DFT results

Within DFT (PBEsol), TaMo5 in P2/m is found to have an avg. NN distance at the Ta site (8 neighbors) of 2.748 Å. Within r2SCAN+rVV10, WTa3STe7 in No. 6 is found to have an avg. NN distance at the Ta site (8 neighbors) of 2.835 Å.